Calculated properties

r2SCAN meta-GGA predicts that Cs4CaF6 (space group R-3c, no. 167) (remark: without LO-TO splitting) has a maximum zone-center phonon frequency (no LO-TO splitting) of 329 cm^-1.
r2SCAN meta-GGA predicts that La5Sc3O12 (space group P-1, no. 2) (remark: without LO-TO splitting) has a maximum zone-center phonon frequency (no LO-TO splitting) of 641 cm^-1.
r2SCAN meta-GGA predicts that Cs3LuGe3O9 (space group Cmcm, no. 63) (remark: without LO-TO splitting) has a maximum zone-center phonon frequency (no LO-TO splitting) of 901 cm^-1.
r2SCAN meta-GGA predicts that CsHgTaTe4 (space group I-4, no. 82) (remark: without LO-TO splitting) has a maximum zone-center phonon frequency (no LO-TO splitting) of 216 cm^-1.